Simulation summary

rVV10 run on C2ZnN2 in No. 122, 4 GPa finished: volume = 15 Å³ per atom
r²SCAN+D3(BJ) run on Sn4SeS3Te4 in No. 8 finished: shortest distance from S to its first shell of neighbours = 2.613 Å, longest distance from S to its first shell of neighbours = 2.659 Å
PBEsol run on Ca2TaIr4Si3 in No. 115 finished: lowest optical phonon at the zone centre (negative if imaginary) = 57.78 cm⁻¹
PBEsol run on wurtzite CdTe in No. 186, (10-10) in-plane biaxial strain of -1.6% finished: mean electron mass = 0.06 electron masses [measured: unstrained CdTe (F-43m): electron mass 0.11 m_e (298 K)]
LDA run on ZrVSb in No. 139 finished: theoretical band gap = 0.0 eV
HSE06 run on Ni7LiCu4 in No. 25 finished: theoretical band gap = 0.0 eV
BEEF-vdW run on CsNaHgBi in No. 160 finished: density of states within about 0.2 eV of the Fermi level = 1.066 states/eV per atom, mean Fermi velocity = 1.892 10⁵ m/s
HSE06 run on RhRu6 in No. 166 finished: density of states within about 0.2 eV of the Fermi level = 0.798 states/eV per atom